DFT results

Calculations on PtSn3S7Se [R3m, no. 160] with DFT-r2SCAN yield an E_f of -0.5 eV/atom.